Computed values

With LAK, we obtain for La<sub>3</sub>CrO [Pm-3m] a computed E<sub>gap</sub> of 0.00 eV.
Calculations on a neutral vacancy on the Se sublattice (VSe) (next to 3 Bi and 2 Sb) in a sheet of ordered BiSbS<sub>1.5</sub>Se<sub>1.5</sub> (periodic cell with 30 atoms) with PBEsol+D3(BJ) yield a valence band maximum below the vacuum level of 4.96 eV.
With PET-OMat-S (machine-learned potential), we obtain for Mo<sub>5</sub>Cr<sub>3</sub>N<sub>8</sub> [P3m1] a single-crystal elastic constant C44 of 192.4 GPa and a Poisson's ratio (Hill) of 0.236.
With DFT (r2SCAN), we obtain for a Hf dopant on a vanadium site (Hf<sub>V</sub>) in CoVO<sub>4</sub> [C2/m] (1-in-6 replacement) an a-axis length of 11.72 Å, a cell length b of 3.695 Å, a lattice parameter c of 6.303 Å, an average of the 2 shortest interatomic distances from the doping site of 1.904 Å and a volumetric strain based on volume per atom of 2.711 %.
Calculations on the (101) surface of Ti2Ni [I4/mmm] (14.2 Å film) with r2SCAN+rVV10 yield an electron work function of 3.20 eV.
Calculations on P substituting for Se (site 3 of 3) in Cd4Se3Te [R3m] (1 in 12) with DFT (PBEsol) yield a substitutional energy of 1.88 eV.
With DFT (r2SCAN), we obtain for a neutral Mn vacancy in GdV4Mn3O12 [Im-3] (40-atom cell, from the pure elements) (remark: doubtful: it includes the strain energy of another functional's geometry) an energy of formation of 1.64 eV.
With r2SCAN+SOC, we obtain for MgZr2Mo [P4/mmm] a heat of formation of -0.02 eV per atom.
Calculations on Li<sub>6</sub>S<sub>2</sub>Se [I4/mmm] with PET-OMat-S (machine-learned potential) yield a mean atomic volume of 16.3 Å3/atom.
With DFT (r2SCAN), we obtain for Pt<sub>7</sub>Cu<sub>2</sub> [P-31m] a mean atomic volume of 14.6 Å3/atom.
With PBEsol+SOC, we obtain for the (110) surface plane of Fe<sub>3</sub>Co<sub>2</sub>Pd [P4/mmm] (3.8 Å thick layer) a mean density of states in a window of roughly ±0.2 eV centred on E<sub>F</sub> of 0.822 states/eV per atom, a maximum site-projected spin moment of 2.962 Bohr magnetons and a maximum absolute local orbital moment of 0.082 Bohr magnetons.
With hybrid DFT (HSE06), we obtain for ordered Mg<sub>0.25</sub>Cd<sub>0.75</sub>S<sub>0.25</sub>Se<sub>0.75</sub> [Pm] (remark: doubtful: it includes the strain energy of another functional's geometry) a heat of formation of -0.92 eV per atom.
With r2SCAN+D3(BJ)-ATM, we obtain for the (010) surface plane of Mg<sub>2</sub>ScSn<sub>3</sub> [Cmmm] (7.1 Å thick layer) (remark: doubtful) an electron work function of 3.96 eV.
With DFT (r2SCAN), we obtain for a neutral vacancy on the Al sublattice (VAl) (next to 6 Al and 6 W) in TiWAlC [P-6m2] (pure-element reservoirs, 32-atom supercell) an energy of formation of 2.15 eV.
With DFT-LDA, we obtain for Sc<sub>2</sub>SbTe [R-3m] a mean density of states in a window of roughly ±0.2 eV centred on E<sub>F</sub> of 0.548 states/eV per atom and a ⟨v<sub>F</sub>⟩ of 4.654 10⁵ m/s.
With hybrid DFT (HSE06), we obtain for the (100) surface of RuCoNiAl [I-4m2] (5.4 Å film) (remark: doubtful: it includes the strain energy of another functional's geometry) a surface energy σ of 2.07 J/m².
Calculations on ordered Ba<sub>0.5</sub>Ca<sub>0.5</sub>P [P-6m2] with DFT (PBEsol) yield a B<sub>0</sub> of 48 GPa.
With DFT (PBEsol), we obtain for Pd<sub>2</sub>Rh<sub>2</sub>Ni [Cm] a mean density of states in a window of roughly ±0.4 eV centred on E<sub>F</sub> of 1.680 states/eV per atom, a degree of spin polarisation around E<sub>F</sub> of -5.46 %, a maximum site-projected spin moment of 0.412 Bohr magnetons and an E<sub>mix</sub> (ref. Rh<sub>4</sub>Ni and Pd<sub>4</sub>Ni, both I4/m) of 61.00 meV/atom.
Calculations on a Sc dopant on an In site (ScIn) in Bi2Te3-type In<sub>2</sub>Te<sub>3</sub> (1-in-14 replacement) with r2SCAN+rVV10 yield a mean density of states in a window of roughly ±0.4 eV centred on E<sub>F</sub> of 0.298 states/eV per atom.
Calculations on YbBO3 [R-3c] with DFT (r2SCAN) yield an a-axis length of 4.902 Å and a lattice parameter c of 16.09 Å.
Calculations on perovskite NaFeF<sub>3</sub> with WC yield a magnetic moment of 0.80 μB/atom.
Calculations on Mg<sub>2</sub>AgInSe<sub>4</sub> [I-42m] with DFT (r2SCAN) yield a mean atomic volume of 27.1 Å3/atom.
Calculations on AuGaS<sub>2</sub> [Cc] with hybrid DFT (HSE06) yield a shortest interatomic contact of 2.295 Å.
Calculations on the (11-20) surface plane of CsScS<sub>2</sub> [P6<sub>3</sub>/mmc] (7.7 Å thick layer) with hybrid DFT (HSE06) yield a nearest-neighbor distance averaged over all atoms of 2.704 Å, a film thickness (nucleus to nucleus) of 7.285 Å and a shortest interatomic contact of 2.426 Å.
With hybrid DFT (HSE06), we obtain for the (100) surface plane of Ca<sub>2</sub>ZrO<sub>4</sub> [Pbam] (8.5 Å thick layer) a surface energy σ of 1.45 J/m².
Calculations on Sc<sub>6</sub>Au<sub>5</sub>Ag [Cmmm] with DFT (PBEsol) yield a mean density of states in a window of roughly ±0.4 eV centred on E<sub>F</sub> of 0.852 states/eV per atom, a polycrystalline shear modulus in the Voigt-Reuss-Hill approximation of 36.64 GPa, a Hill-averaged Young's modulus of 99.06 GPa, a Poisson's ratio (Hill) of 0.352, a longitudinal acoustic velocity (polycrystalline average) of 4.017 km s⁻¹ and a speed of sound (shear waves, polycrystal) of 1.921 km s⁻¹.
With MACE-MPA-0 (machine-learned potential), we obtain for Ca3Mg2Ga4 [C2/m] a frequency of the lowest Γ-point optical mode (negative values denote imaginary frequencies) of 54.25 1/cm.
Calculations on Ga substituting for Si (site 3 of 8) in Si8CGe7 [Pm] (1 in 16) with DFT (PBEsol) yield a substitutional energy of 0.47 eV.
With DFT (PBEsol), we obtain for Y<sub>3</sub>Pd<sub>12</sub>Ag [P4/mmm] a mean density of states in a window of roughly ±0.4 eV centred on E<sub>F</sub> of 0.711 states/eV per atom.
With MS1, we obtain for the (100) surface of TiNiGeSi [Pmn21] (7.7 Å film) an electron work function of 4.27 eV.
Calculations on SrNiCuGa [R3m] with hybrid DFT (HSE06) yield a mean density of states in a window of roughly ±0.4 eV centred on E<sub>F</sub> of 0.443 states/eV per atom.
With DFT-LDA, we obtain for In<sub>4</sub>GaNAs<sub>4</sub> [I-4] (remark: doubtful: it includes the strain energy of another functional's geometry) a heat of formation of -0.19 eV per atom.